Computed values

Formula & Symmetry & Case & Method & Remark & Electron affinity [eV] \\
\hline
NaGaO2 & Pna21 & (010) surface, 7.2 Å film & HSE03 & - & 2.86 \\
tetragonal FrLiZnPo$_{2}$ & I$\bar{4}$m2 & (100)-oriented surface, 6.8 Å film & HISS & - & 2.89 \\
Mg2ZnN2 & I4/mmm & (110) surface, 13.3 Å film & DFT-PBEsol & - & 3.56 \\
monoclinic rubidium cadmium zinc oxide Rb$_{2}$CdZn$_{2}$O$_{4}$ & C2/m & (110)-oriented surface, 9.8 Å film & DFT-PBEsol & - & 2.43 \\
monoclinic In$_{8}$Te$_{2}$Se$_{3}$S$_{3}$ & Cm & two-dimensional crystal, 1 layer & r²SCAN+D3(BJ) & doubtful & 4.09 \\
Na6OTe2 & P-3m1 & (10-10) surface, 11.8 Å film & r²SCAN+D4 & - & 2.89 \\
2H-YCuO2 & P63/mmc & (11-20) surface, 7.0 Å film & HISS & - & 1.38 \\
trigonal BeZn$_{2}$Se$_{2}$Te & P3m1 & (11$\bar{2}$0)-oriented surface, 8.0 Å film & DFT-PBEsol & - & 3.53 \\